Crystal; Symmetry; Case; Theory; Remark; Formation energy relative to that of N's most stable site (extreme Zr-rich limit, where a native defect costs no energy) [eV]; Formation energy relative to that of N's most stable site (extreme Si-rich limit, where a native defect costs no energy) [eV]; Formation energy relative to that of N's most stable site (chemical potentials midway between their two extremes) [eV]
zirconium disilicide; No. 63; N at an interstitial site; GGA-PBEsol; not checked against measurements; 0.70; 0.87; 0.00